Simulation summary

formula & space group & case & functional & remark & result \\
\hline
Ge1 Mg1 Sb2 & I-42d, No. 122 & point defect Pd(Ge) & the study of a defect (r2SCAN+rVV10, against HSE06's band edges) & - & mid-gap defect formation energy in the most favourable chemical-potential limit 2.01 eV \\
Ca23AgHf4O32 & P2/m & - & r²SCAN & - & computed energy gap 0.33 eV \\
(01-12)-oriented Al3 N1 O3 surface & R-3m, No. 166 & - & r2SCAN+rVV10 & may be polar & E_surf 2.20 J m⁻² \\
(0001)-oriented CoSn-type PtTl surface & - & - & RPBE & relaxed again to a volume 8% larger than its try's & CO adsorption energy (RPBE) -0.82 eV; COOH adsorption energy (RPBE) 0.28 eV; difference in adsorption energies ΔΔE_ads(CO − COOH) at the RPBE level -1.09 eV \\